Compound; Space group; Theory; Hill-averaged shear modulus G_H [GPa]; E_Hill [GPa]; Elastic stiffness constant C11 [GPa]; Elastic stiffness constant C12 [GPa]; Elastic stiffness constant C13 [GPa]; Elastic stiffness constant C33 [GPa]
Cd3ZnS3Se; R3m; Stillinger-Weber (force field); 38.41; 96.24; 118.0; 40.58; 35.59; 124.1